First-principles data

BEEF-vdW run on eta-TiNi₃ [P6₃/mmc, no. 194] finished: density of states within about 0.4 eV of the Fermi energy = 0.348 states/eV per atom
r²SCAN run on Nb6PdPt [Pm-3] (remark: doubtful) finished: density of states within about 0.2 eV of the Fermi energy = 1.168 states/eV per atom
rev-vdW-DF2 run on orthorhombic InVO₄, at 15 GPa finished: calculated smallest direct gap = 2.467 eV
N12 run on C2N2Se [Pbca], on the lattice of C2N2S (remark: doubtful: the result may have an error that comes from the set-up or the analysis) finished: electron effective mass = 1.52 m₀